Calculated properties

[PBE] chalcopyrite LiInTe2 [I-42d], +3% biaxial strain in the (001) plane: strain perpendicular to the (001) plane = -3.477 %
[r2SCAN] tetragonal perovskite PbVO₃, +1.5% biaxial strain in the (001) plane: strain perpendicular to the (001) plane = -3.134 %
[PBEsol] GeSc₂Se₂Te₂ [I4̄m2], -0.8% biaxial strain in the (001) plane: strain perpendicular to the (001) plane = 0.151 %
[LDA] Co₆ZnGeC₂ [P4/mmm], -0.8% biaxial strain in the (001) plane: strain perpendicular to the (001) plane = 0.569 %
[PBEsol] Pb3S2Se [I4/mmm], -1% biaxial strain in the (001) plane: strain perpendicular to the (001) plane = 0.195 %
[PBEsol] tetragonal lithium indate, -2.4% biaxial strain in the (001) plane: strain perpendicular to the (001) plane = 4.841 %
[PBE] Dy₂O₂Te (dysprosium oxide telluride) [I4/mmm], -0.75% biaxial strain in the (001) plane: strain perpendicular to the (001) plane = 0.513 %
[PBEsol] TiTaN₂ [P4/mmm], +1% biaxial strain in the (001) plane: strain perpendicular to the (001) plane = -0.396 %
[r2SCAN] double perovskite strontium copper tellurate, +0.8% biaxial strain in the (001) plane: strain perpendicular to the (001) plane = -1.002 %
[PBE] BiAsO4 [I41/a], +1% biaxial strain in the (001) plane: strain perpendicular to the (001) plane = -1.057 %
[PBE] MnFePt6 [P4/mmm], +2% biaxial strain in the (001) plane: strain perpendicular to the (001) plane = -2.321 %
[r2SCAN] ThPt₂Ge₂ [P4/nmm], +2% biaxial strain in the (001) plane: strain perpendicular to the (001) plane = -2.323 %